Simulation summary

We ran DFT (r2SCAN) on an extra F atom in amorphous WN (in one cell, at the most stable site, with nearby atoms W 2.22, W 2.25, W 2.26, N 2.48 Å away) (remark: a most stable site has a host atom moved to another place, and a lower one may have been missed; a learned potential made the glass) and found that its ν_min of the three F modes (host fixed) is 265 cm^-1, its second-highest of the three vibrational frequencies of F in the frozen host is 314 cm^-1 and its highest of the three local vibrational mode (LVM) frequencies of F in the frozen host is 320 cm^-1.
We ran rev-vdW-DF2 on F in a subsurface interstitial site below the Ni-terminated (100) face of Ni2Si in the δ phase (with b < a < c, 5.7 F/nm² adsorbed layer (3 per cell), its most weakly bound atom at the lowest-energy site at depths up to 2.15 Å, the rest of the layer staying on the surface) and found that its F local vibrational mode (LVM) frequency, lowest of three, host frozen is 194 cm^-1, its F vibrational frequency (second highest of three modes, frozen lattice) is 232 cm^-1 and its largest of the three fluorine vibration frequencies in the rigid-lattice approximation is 248 cm^-1.